Computed values

| Crystal | Space group | Case | Functional | Remark | Energy of formation [eV] |
|---|---|---|---|---|---|
| PdNiGeSi | P21/m | neutral Ge-on-Pd antisite, 32-atom cell, from the pure elements | PBE | doubtful: it includes the strain energy of another functional's geometry | 2.6 |
| ZrTa3C4 | Pm-3m | neutral Ta vacancy (V_{Ta}), 32-atom cell, μ_i = μ_i(pure element) | AM05 | doubtful: it includes the strain energy of another functional's geometry | 5.2 |
| CoNi3Si8 | Pm-3m | neutral native Co interstitial (Co_{i}), 24-atom cell, μ_i = μ_i(pure element) | MACE-MPA-0 (machine-learned potential) | - | 0.0 |
| rutile GeO2 | - | neutral F interstitial defect (F_{i}), germanium-rich, 24 atoms/cell | PBE+D3(BJ) | doubtful: it includes the strain energy of another functional's geometry | 3.1 |
| In3Al3AsSb5 | Pmm2 | neutral Sb vacancy (V_{Sb}) (site 1 of 5), 24-atom cell, μ_i = μ_i(pure element) | PBEsol | - | 2.5 |
| In5GaPAs5 | P3m1 | neutral As vacancy (V_{As}) (site 5 of 5), 36-atom cell, μ_i = μ_i(pure element) | PBEsol | - | 2.3 |
| Ta2CN | P3m1 | neutral Ta vacancy (V_{Ta}) (next to 3 C and 1 N), 36-atom cell, μ_i = μ_i(pure element) | PET-OMat-S (machine-learned potential) | - | 3.0 |
| SrRuO3 | Cmcm | neutral O vacancy (V_{O}) (5-fold site), 30-atom cell, μ_i = μ_i(pure element) | PBEsol | - | 3.6 |
| dhcp Al | P63/mmc | neutral Al interstitial, 48-atom cell, from the pure elements | AM05 | - | 3.4 |
| GeP | - | neutral Ge vacancy (V_{Ge}) (site 2 of 3) in a sheet, germanium-rich, 36 atoms/cell | PBE | doubtful | 3.9 |
| In3GaP4 | Cm | neutral In-on-Ga antisite, 32-atom cell, from the pure elements | PBEsol | - | 0.3 |
| willemite-II Si3N4 | I-43d | neutral N vacancy, 28-atom cell, Si-rich | rSCAN | doubtful: it includes the strain energy of another functional's geometry | 3.9 |